Computed values

DFT-PBEsol run on Ge2Sb2Te5 [Cm], +1.2% uniaxial strain along [001] finished: unit-cell edge length a = 13.46 Å, cell parameter along the b axis = 6.009 Å, c lattice constant = 9.550 Å, mass density = 6.280 g/cc, average nearest-neighbour interatomic distance = 2.850 Å, shortest center-to-vertex distance in the Te coordination polyhedron = 2.740 Å; vs experimental value: unstrained Ge2Sb2Te5 (trigonal, P-3m1): density = 6.35 g/cm³ (single crystal, X-ray density)
LDA (VWN) run on orthorhombic YAlO₃ (yttrium orthoaluminate) [Imma] finished: computed E_g (direct) = 4.318 eV